Simulation summary

Bi₄CsK₂RbSr₄ (#107), (001) biaxial strain, ε = -1.6% | DFT-HSE06 | calculated Eg (direct): 1.227 eV | mh* (harmonic average over directions): 0.881 m₀ | median of the optical transition energies: 3.457 eV